DFT results

At the LAK on r²SCAN geometries level, an O atom (bonded to 3 Ga; 3.11 Å from the defect) at an O vacancy (charge 0; the missing O was bonded to 2 Ga and 2 Zn; nearest metals Zn at 2.1 Å, Ga at 2.2 Å, Ga at 2.2 Å, Zn at 2.3 Å and Ga at 3.5 Å) in amorphous Ga-Zn oxide (Ga:Zn = 2:1) (remark: such values missed their lab check; a learned potential made the glass; the sign means little, as η is near 1) shows a C_Q (e²qQ/h) of ¹⁷O of 3.77 MHz.
According to HSE06 on r²SCAN geometries, an O atom (bonded to 3 Ga at 1.82 to 1.91 Å) in amorphous ternary oxide containing gallium and zinc in a mole ratio of 5 to 1 (defect-free quenched configuration #5) (remark: such values missed their lab check; a learned potential made the glass) has a C_Q (e²qQ/h) of ¹⁷O of 6.27 MHz.